DFT results

KO (Cmce), +1.5% uniaxial strain along [100] | mBJ | harmonic average of the effective mass of holes over crystal directions: 7.569 mₑ